With rev-vdW-DF2, we obtain for the Cr adatom defect in free-standing monolayer InSe (remark: not checked against measurements) a binding energy of the free neutral atom to the sheet (positive if bound) of 1.67 eV.
Calculations on a single Ni atom adsorbed on the Se side of free-standing 2H Janus WSSe monolayer with rev-vdW-DF2 (remark: not checked against measurements) yield a binding energy of the free neutral atom to the sheet (positive if bound) of 2.69 eV.